| Formula | Symmetry | System | Theory | Remark | Result |
|---|---|---|---|---|---|
| tetragonal CdZn2SSe2(100) | No. 119 | 6.0 Å thick layer | HSE06 | - | ionization potential 6.15 eV |
| tetragonal TiAu2 | No. 139 | substitutional tantalum impurity at the titanium site, 1/9 substitution | PBEsol+DMFT | - | largest long-lived d-shell local moment in the paramagnetic state 0.463 Bohr magnetons; maximum short-time (τ = 0) d-shell moment 1.696 Bohr magnetons |
| tetragonal PrTeCl(100) | No. 129 | 4.4 Å thick layer | r2SCAN | - | electron affinity (EA) 5.19 eV |
| monoclinic Al3N2P | No. 8 | neutral phosphorus vacancy (site 1 of 2), 36-atom cell, μi = μi(pure element) | PBEsol | - | formation energy E_f 1.63 eV |
| monoclinic Pt3TeS2Se3 | No. 8 | two-dimensional structure, 2-layer stack | HSE12 | doubtful | ionization potential 5.26 eV |
| tetragonal BaCa3Pd | No. 107 | - | PBEsol | - | VRH shear modulus G 11.19 GPa; VRH-averaged elastic modulus E 28.15 GPa; elastic tensor component C11 44.89 GPa; elastic tensor component C12 12.79 GPa; elastic tensor component C13 9.80 GPa; elastic tensor component C33 26.34 GPa |
| monoclinic Ag4Sn2Se5 | No. 12 | - | HSE06 | - | N(E) within ~0.4 eV of EF 0.405 states/eV per atom |
| rhombohedral Rb2KAu3Bi2 | No. 166 | - | vdW-DF2 | - | calculated width of the largest electronic gap close to EF 0.944 eV; calculated HOMO-LUMO energy gap ΔEHL 0.944 eV |
| ScMnAsO | P4/nmm | neutral Sc interstitial, 32-atom cell, from the pure elements | PBEsol | - | formation energy E_f 2.38 eV |
| monoclinic Mo3Cu4Al4 | No. 8 | neutral copper vacancy (site 1 of 4), 33-atom cell, μi = μi(pure element) | PET-OMat-S (machine-learned potential) | - | formation energy E_f 1.34 eV |
| tetragonal Cs2CaH4 | No. 139 | - | GW (G₀W₀@HSE06) | - | calculated bandgap 5.75 eV |
| Cu3Al | Pmmn | - | HISS | - | N(E) within ~0.4 eV of EF 0.226 states/eV per atom |